Zr5Co4Ni(001) surface [P4/mmm], slab: large
functional: learned potential, on a structure that it relaxed and DFT didn't
machine-learning force field (MLFF) adsorption energy ΔE_ads of S at a geometry relaxed only with the MLFF: -3.87 eV

Hf6Fe16Si7 [Fm-3m], (100) surface, slab: large
functional: learned potential, on a structure that it relaxed and DFT didn't
machine-learning force field (MLFF) adsorption energy ΔE_ads of S at a geometry relaxed only with the MLFF: -4.45 eV

Mg2Ni3P(01-12) surface [R-3m], slab: large
functional: learned potential, on a structure that it relaxed and DFT didn't
machine-learning force field (MLFF) adsorption energy ΔE_ads of S at a geometry relaxed only with the MLFF: -2.86 eV